Calculated properties

formula; system; functional; remark; change in work function from the unmodified surface [eV]
NiAl (110) surface, bare before adsorption, with 8.7 × 10¹⁴ O atoms/cm² adsorbed; 0.92 nm² cell; rev-vdW-DF2//r²SCAN+rVV10; "a rebuilt layer, which a real surface needn't reach; r2SCAN+rVV10 missed its lab check on level shifts"; 0.71